Computed values

transition-state theory on rev-vdW-DF2//r2SCAN+rVV10 gives the reaction O-Zr(C5H5)(NMe2)2* + H2O → O-Zr(C5H5)(NMe2)(OH)* + HNMe2 (co-reactant's ligand exchange; following O-H* + ZrCp(NMe2)3 → O-Zr(C5H5)(NMe2)2* + HNMe2; the grafted Zr is bonded to two O and one OH of the surface) on hydroxylated monoclinic HfO2(001), with 7.6 bridging OH per nm² (1.06 nm² cell) (remark: r2SCAN+rVV10 missed its lab check on barriers; a higher saddle may lie on the way; the barrier may be largely the molecule's release from another site) a log10 of the rate constant of crossing the barrier in s⁻¹ (from the adsorbed state, 300 °C) of 5.6 and a log10 of the rate constant of crossing the barrier in s⁻¹ (from the adsorbed state, 400 °C) of 6.7.

detailed balance with unit sticking on r2SCAN+rVV10//rev-vdW-DF2 predicts that SiBr$_{3}$Cl on the Sc/Si-terminated ScSi(010) surface (c < a < b setting) (remark: the same calculation in rev-vdW-DF2 missed its lab check on binding energies) has a log10 of the desorption rate constant in s⁻¹ (200 °C) of -16.5, a log10 of the desorption rate constant in s⁻¹ (300 °C) of -10.9 and a log10 of the desorption rate constant in s⁻¹ (400 °C) of -7.0.

rev-vdW-DF2//r2SCAN+rVV10 predicts that AlN(10-10) terminated by one OH per top Al and one H per top N, after OH→Br substitution of 6.5 per nm² (surface unit cell of 0.93 nm²) (remark: the starting surface has a lower form) has a shift of the vacuum level from the unmodified surface (against the potential deep in the slab) of 1.33 eV.

transition-state theory on HSE06-D3(BJ)//r2SCAN+rVV10 gives the reaction GeCl2(g) + Cl* → GeCl3* (insertion in a surface bond) at a surface Ge atom on chlorine-terminated Ge(110) surface (surface cell area 1.36 nm²) (remark: not checked against measurements; includes the strain of a crowded layer) a log10 of the rate of crossing the barrier in s⁻¹ (from the gas at 1 Torr, per free site, 300 °C) of -6.1, a log10 of the rate of crossing the barrier in s⁻¹ (from the gas at 1 Torr, per free site, 400 °C) of -5.1, a log10 of the rate of crossing the barrier in s⁻¹ (from the gas at 1 Torr, per free site, 500 °C) of -4.3, a log10 of the rate constant of crossing the barrier in s⁻¹ (from the adsorbed state, 300 °C) of 1.1, a log10 of the rate constant of crossing the barrier in s⁻¹ (from the adsorbed state, 400 °C) of 2.6 and a log10 of the rate constant of crossing the barrier in s⁻¹ (from the adsorbed state, 500 °C) of 3.7.